First-principles data

LAK ΔSCF on r2SCAN geometries gives a Zn atom (with a share of the trapped electrons; neighbours O at 1.94, 2.07 and 2.08 Å; nearest metal In at 2.78 Å; 2.22 Å from the defect) at an O vacancy holding one H (charge -1; as H on metal; the missing O was bonded to 2 In and 2 Zn; nearest metals In at 2.1 Å, Zn at 2.2 Å, Zn at 2.3 Å, In at 2.4 Å and In at 2.8 Å) in amorphous In-Ga-Zn-O (In:Ga:Zn = 4:2:3) (remark: not checked against measurements; a learned potential made the glass; it may ionize in a larger cell; metals trap two of the electrons, and in HSE06 such forms are almost never as stable as charge +1; without the cell's charged background, about 0.2 eV higher per unit of positive charge) a ΔE_B(Zn 2p) with respect to the pristine-film Zn average of -0.39 eV.
LAK ΔSCF on r2SCAN geometries predicts that a Zn atom (with a share of the trapped electrons; neighbours O at 1.90, 1.97 and 2.48 Å; nearest metal Zn at 2.68 Å; 1.4 Å from the defect) at an O vacancy (charge 0; the missing O was bonded to 1 In and 2 Zn; nearest metals Zn at 1.4 Å, In at 1.7 Å, Zn at 1.8 Å, In at 3.2 Å and Zn at 3.5 Å) in a-InGaZnO4 cooled at a rate of 270 × 10¹² K/s (remark: not checked against measurements; a learned potential made the glass; the structure isn't a minimum in HSE06) has a ΔE_B(Zn 2p) with respect to the pristine-film Zn average of 0.45 eV.
HSE06 ΔSCF on r2SCAN geometries gives a Zn atom (neighbours O at 1.91, 1.94, 1.96 and 1.98 Å; nearest metal Zn at 2.91 Å; 2.41 Å from the defect) at interstitial H (charge +1; as a hydroxyl; nearest metals Zn at 2.4 Å, Zn at 2.4 Å, Zn at 2.5 Å, Zn at 2.9 Å and Zn at 2.9 Å) in amorphous In-Zn-O with In:Zn = 1:3 (remark: not checked against measurements; a learned potential made the glass; without the cell's charged background, about 0.2 eV higher per unit of positive charge) a ΔE_B(Zn 2p) with respect to the pristine-film Zn average of 0.14 eV.
HSE06 ΔSCF on r2SCAN geometries predicts that a Zn atom (neighbours O at 1.98, 1.99 and 2.13 Å; H at 1.63 Å; nearest metal Ga at 2.97 Å; 1.63 Å from the defect) at interstitial H (charge -1; as H on metal; nearest metals Zn at 1.6 Å, Ga at 1.8 Å, Zn at 2.8 Å, Zn at 2.9 Å and Ga at 2.9 Å) in amorphous In-Ga-Zn-O (In:Ga:Zn = 1:3:2) (remark: not checked against measurements; a learned potential made the glass; usually not the lowest form at this charge; without the cell's charged background, about 0.2 eV higher per unit of positive charge) has a ΔE_B(Zn 2p) with respect to the pristine-film Zn average of -0.01 eV.
HSE06 ΔSCF on r2SCAN geometries gives a pair made of copper in an interstitial position and a substitutional zinc dopant in diamond cubic silicon (space group Fd-3m) (charge -1, atom: Zn with 4 Si at 2.27 to 2.44 Å and 1 Cu at 2.30 Å, part of the defect) (remark: such values missed their lab check, which had only other elements; one k-point can split like atoms by about 0.3 eV) a ΔE_B(Zn 2p) relative to Zn_Si (q = -2) of 0.72 eV.
LAK ΔSCF on r2SCAN geometries gives a Zn atom (neighbours O at 1.88, 2.04, 2.18 and 2.21 Å; H at 1.93 Å; nearest metal Ga at 2.85 Å; 1.93 Å from the defect) at an O vacancy holding one H (charge +1; as H on metal; the missing O was bonded to 2 In and 2 Zn; nearest metals Zn at 2.0 Å, In at 2.2 Å, In at 2.2 Å, Zn at 2.5 Å and Zn at 3.5 Å) in amorphous In-Ga-Zn-O (In:Ga:Zn = 2:1:1) (remark: not checked against measurements; a learned potential made the glass; without the cell's charged background, about 0.2 eV higher per unit of positive charge) a ΔE_B(Zn 2p) with respect to the pristine-film Zn average of 0.60 eV.
LAK ΔSCF on r2SCAN geometries gives a Zn atom (with a share of the trapped electrons; neighbours O at 1.93, 2.01 and 2.04 Å; nearest metal Zn at 2.47 Å; 2.51 Å from the defect) at interstitial H (charge -1; as a hydroxyl; nearest metals Ga at 2.3 Å, Zn at 2.4 Å, Zn at 2.5 Å, Ga at 2.6 Å and In at 2.8 Å) in amorphous In-Ga-Zn-O (In:Ga:Zn = 1:1:2) (remark: not checked against measurements; a learned potential made the glass; metals trap two of the electrons, and in HSE06 such forms are almost never as stable as charge +1; includes a lasting rearrangement of the glass; without the cell's charged background, about 0.2 eV higher per unit of positive charge) a ΔE_B(Zn 2p) with respect to the pristine-film Zn average of -0.06 eV.
r2SCAN ΔSCF on HSE06 geometries gives a Zn atom (bonded to 3 O at 1.89 to 2.07 Å and 1 F at 2.09 Å; bonded to the added F; 1.8 Å into the amorphous InGaZnO4 from the interface) at an O vacancy with added F (charge +1; 2.3 Å into the amorphous InGaZnO4 from the interface) in a stack of amorphous Al2O3 on amorphous InGaZnO4 (remark: atoms' shifts narrowly missed their lab check; one small model of the interface) a ΔE_B(Zn 2p) relative to the same atom in the defect-free system of 0.62 eV.
HSE06 ΔSCF on r2SCAN geometries gives a Zn atom (neighbours O at 1.89, 1.99, 2.02 and 2.06 Å; nearest metal Zn at 2.90 Å) in amorphous In-Ga-Zn-O (In:Ga:Zn = 3:1:2) (undefected host, quenched structure no. 1) (remark: not checked against measurements; a learned potential made the glass) a ΔE_B(Zn 2p) with respect to the pristine-film Zn average of 0.20 eV.
HSE06 ΔSCF on r2SCAN geometries gives a Zn atom (with a share of the trapped electrons; neighbours O at 1.92, 1.98 and 2.07 Å; nearest metal In at 2.62 Å; 4.04 Å from the defect) at interstitial H (charge -1; as a hydroxyl; nearest metals Zn at 2.4 Å, Zn at 2.4 Å, Zn at 2.6 Å, In at 2.9 Å and In at 3.0 Å) in amorphous In-Ga-Zn-O (In:Ga:Zn = 2:1:2) (remark: not checked against measurements; a learned potential made the glass; it may ionize in a larger cell; metals trap two of the electrons, and in HSE06 such forms are almost never as stable as charge +1; includes a lasting rearrangement of the glass; without the cell's charged background, about 0.2 eV higher per unit of positive charge) a ΔE_B(Zn 2p) with respect to the pristine-film Zn average of -0.88 eV.
r2SCAN ΔSCF predicts that a Zn atom (with a share of the trapped electrons; neighbours O at 1.95, 1.99 and 2.11 Å; nearest metal Ga at 2.34 Å; 3.88 Å from the defect) at interstitial H (charge -1; as a hydroxyl; nearest metals Zn at 2.3 Å, Zn at 2.4 Å, Ga at 2.5 Å, Ga at 2.6 Å and In at 2.6 Å) in amorphous In-Ga-Zn oxide (In:Ga:Zn = 3:1:1) (remark: not checked against measurements; a learned potential made the glass; it may ionize in a larger cell; metals trap two of the electrons, and in HSE06 such forms are almost never as stable as charge +1; without the cell's charged background, about 0.2 eV higher per unit of positive charge) has a ΔE_B(Zn 2p) with respect to the pristine-film Zn average of -0.15 eV.
HSE06 ΔSCF on r2SCAN geometries gives the nearest metal to an H on metal at an O vacancy holding one H (charge +1) in amorphous In-Ga-Zn-O (In:Ga:Zn = 5:1:6) (remark: not checked against measurements; a learned potential made the glass; without the cell's charged background, about 0.2 eV higher per unit of positive charge; some sites include a lasting rearrangement of the glass) a mean Zn 2p core-level binding-energy shift over 4 Zn sites (relative to the Zn mean in the defect-free film) of 0.22 eV, a minimum Zn 2p core-level binding-energy shift over 4 Zn sites (relative to the Zn mean in the defect-free film) of 0.05 eV and a Zn 2p chemical shift with respect to the average Zn 2p binding energy in the defect-free film, highest of 4 sites where that atom is zinc of 0.37 eV.
HSE06 ΔSCF on r2SCAN geometries predicts that a Zn atom (neighbours O at 1.84, 1.88 and 1.90 Å; nearest metal Zn at 2.79 Å; 2.88 Å from the defect) at interstitial H (charge +1; as a hydroxyl; nearest metals Zn at 2.3 Å, Ga at 2.5 Å, Zn at 2.5 Å, In at 2.6 Å and Zn at 2.9 Å) in amorphous In-Ga-Zn oxide (In:Ga:Zn = 1:1:4) (remark: not checked against measurements; a learned potential made the glass; includes a lasting rearrangement of the glass; without the cell's charged background, about 0.2 eV higher per unit of positive charge) has a ΔE_B(Zn 2p) with respect to the pristine-film Zn average of 0.86 eV.
LAK ΔSCF on r2SCAN geometries predicts that a Zn atom (neighbours O at 2.05, 2.11, 2.12, 2.17 and 2.23 Å; H at 1.82 Å; nearest metal In at 2.89 Å; 1.82 Å from the defect) at interstitial H (charge -1; as H on metal; nearest metals Zn at 1.8 Å, In at 2.0 Å, In at 2.1 Å, Zn at 3.2 Å and In at 3.3 Å) in amorphous In-Ga-Zn oxide (In:Ga:Zn = 10:1:1) (remark: not checked against measurements; a learned potential made the glass; usually not the lowest form at this charge; without the cell's charged background, about 0.2 eV higher per unit of positive charge) has a ΔE_B(Zn 2p) with respect to the pristine-film Zn average of 0.02 eV.
LAK ΔSCF on r2SCAN geometries predicts that a Zn atom (with a share of the trapped electrons; neighbours O at 1.86, 1.87 and 1.95 Å; nearest metal Zn at 3.09 Å; 2.55 Å from the defect) at an O vacancy (charge 0; the missing O was bonded to 1 In and 3 Zn; nearest metals In at 1.3 Å, Zn at 1.7 Å, Zn at 2.4 Å, Zn at 2.6 Å and Zn at 3.5 Å) in amorphous In-Zn-O with In:Zn = 1:2 (remark: not checked against measurements; a learned potential made the glass) has a ΔE_B(Zn 2p) with respect to the pristine-film Zn average of 0.18 eV.
HSE06 ΔSCF on r2SCAN geometries gives a Zn atom (neighbours O at 1.86, 1.93 and 1.95 Å; nearest metal Ga at 2.91 Å; 2.83 Å from the defect) at an O vacancy (charge +2; the missing O was bonded to 2 In and 1 Zn; nearest metals In at 2.3 Å, In at 2.6 Å, Zn at 2.8 Å, Ga at 2.9 Å and Ga at 3.4 Å) in amorphous In-Ga-Zn-O (In:Ga:Zn = 3:2:1) (remark: not checked against measurements; a learned potential made the glass; without the cell's charged background, about 0.2 eV higher per unit of positive charge) a ΔE_B(Zn 2p) with respect to the pristine-film Zn average of 0.24 eV.
HSE06 ΔSCF on r2SCAN geometries gives a Zn atom (neighbours O at 1.90, 1.91, 1.91 and 2.35 Å; nearest metal Ga at 2.87 Å; 2.34 Å from the defect) at interstitial H (charge +1; as a hydroxyl; nearest metals Zn at 2.3 Å, Zn at 2.4 Å, Zn at 2.5 Å, Zn at 2.8 Å and Zn at 3.2 Å) in amorphous Ga-Zn-O with Ga:Zn = 1:1 (remark: not checked against measurements; a learned potential made the glass; without the cell's charged background, about 0.2 eV higher per unit of positive charge) a ΔE_B(Zn 2p) with respect to the pristine-film Zn average of -0.21 eV.
HSE06 ΔSCF on r2SCAN geometries predicts that a Zn atom (neighbours O at 1.98, 1.99, 1.99 and 2.04 Å; nearest metal Zn at 2.71 Å; 2.05 Å from the defect) at an O vacancy (charge +2; the missing O was bonded to 4 Zn; nearest metals Zn at 1.7 Å, Zn at 2.1 Å, Zn at 2.9 Å, Zn at 2.9 Å and Zn at 3.0 Å) in amorphous In-Zn-O with In:Zn = 1:5 (remark: not checked against measurements; a learned potential made the glass; without the cell's charged background, about 0.2 eV higher per unit of positive charge) has a ΔE_B(Zn 2p) with respect to the pristine-film Zn average of 0.03 eV.
r2SCAN ΔSCF on HSE06 geometries predicts that a Zn atom (bonded to 4 O at 1.89 to 2.12 Å; 6.2 Å into the amorphous InGa3Zn2O8 from the interface) in a stack of amorphous HfO2 on amorphous InGa3Zn2O8 (remark: atoms' shifts narrowly missed their lab check; one small model of the interface) has a core-level shift (CLS) of Zn 2p from its mean binding energy at interior sites of the amorphous InGa3Zn2O8 of 0.31 eV.
r2SCAN ΔSCF gives a vacancy of Zn in wurtzite ZnO (space group P63mc) (charge -2, atom: Zn with 4 O at 1.88 to 2.02 Å, 3.2 Å from the defect) (remark: such values missed their lab check, which had only other elements) a Zn 2p core-level binding energy shift from the defect-free crystal of -1.01 eV, an initial-state contribution to the Zn 2p core-level shift relative to the perfect crystal of -0.99 eV and a core-hole screening component of the zinc 2p XPS chemical shift vs. the defect-free crystal of -0.02 eV.
LAK ΔSCF on r2SCAN geometries gives a Zn atom (neighbours O at 1.85, 1.90 and 1.91 Å; nearest metal Zn at 2.97 Å; 2.32 Å from the defect) at an O vacancy (charge +2; the missing O was bonded to 1 In, 2 Ga and 1 Zn; nearest metals Zn at 2.3 Å, In at 2.6 Å, Ga at 2.8 Å, Ga at 2.9 Å and Ga at 3.1 Å) in amorphous In-Ga-Zn-O (In:Ga:Zn = 1:3:6) (remark: not checked against measurements; a learned potential made the glass; without the cell's charged background, about 0.2 eV higher per unit of positive charge) a ΔE_B(Zn 2p) with respect to the pristine-film Zn average of 0.81 eV.
HSE06 ΔSCF on r2SCAN geometries gives a Zn atom (neighbours O at 2.04, 2.04, 2.07 and 2.20 Å; H at 1.72 Å; nearest metal Zn at 2.86 Å; 1.72 Å from the defect) at an O vacancy holding two H (charge +2; as one H on metal and a hydroxyl; the missing O was bonded to 2 In and 2 Zn; nearest metals In at 2.0 Å, Zn at 2.1 Å, In at 2.7 Å, Zn at 3.3 Å and Zn at 3.4 Å) in amorphous In-Zn oxide (In:Zn = 2:1) (remark: not checked against measurements; a learned potential made the glass; without the cell's charged background, about 0.2 eV higher per unit of positive charge) a ΔE_B(Zn 2p) with respect to the pristine-film Zn average of -0.02 eV.
HSE06 ΔSCF on r2SCAN geometries gives a Zn atom (neighbours O at 1.99, 2.01, 2.07, 2.13 and 2.14 Å; nearest metal Ga at 2.88 Å) in amorphous In-Ga-Zn oxide (In:Ga:Zn = 2:2:1) (defect-free, quenched sample 5) (remark: not checked against measurements; a learned potential made the glass) a ΔE_B(Zn 2p) with respect to the pristine-film Zn average of 0.26 eV.
HSE06 ΔSCF on r2SCAN geometries predicts that a Zn atom (neighbours O at 1.98, 1.99, 2.16, 2.22 and 2.34 Å; nearest metal Ga at 3.22 Å; 2.44 Å from the defect) at interstitial H (charge +1; as a hydroxyl; nearest metals Ga at 2.4 Å, Ga at 2.4 Å, Zn at 2.4 Å, Ga at 2.7 Å and Zn at 2.9 Å) in amorphous In-Ga-Zn-O (In:Ga:Zn = 1:2:1) (remark: not checked against measurements; a learned potential made the glass; without the cell's charged background, about 0.2 eV higher per unit of positive charge) has a ΔE_B(Zn 2p) with respect to the pristine-film Zn average of 0.41 eV.